Calculations on a single gallium impurity atom in B19 MoIr with DFT (r2SCAN) yield an E_sol(Ga) of -0.32 eV, an enthalpy of dissolution per Ga atom at saturation of 0.25 eV and a ΔV_rel(Ga) of 0.4 Å^3.

With DFT (r2SCAN), we obtain for a single gallium impurity atom in TiGe2 in P6_222, No. 180 an E_sol(Ga) of 0.14 eV, an enthalpy of dissolution per Ga atom at saturation of 0.23 eV, a ΔV_rel(Ga) of 0.8 Å^3 and a heat of solution at saturation minus that from the element of 0.09 eV.

Calculations on a single gallium impurity atom in FeIr2 in Immm, No. 71 with DFT (r2SCAN) yield an E_sol(Ga) of -0.73 eV, an enthalpy of dissolution per Ga atom at saturation of 0.25 eV and a ΔV_rel(Ga) of 0.1 Å^3.